First-principles data

When orthorhombic Cu₂ClBr [Pmc2₁] is calculated with DFT-PBE, the calculated minimum vertical band gap is 0.636 eV.
We ran DFT-PBEsol on the (100) surface plane of tetragonal Cs₂PdI₆ [I4/mmm] (13.3 Å thin film) and found that its calculated minimum vertical band gap is 0.400 eV.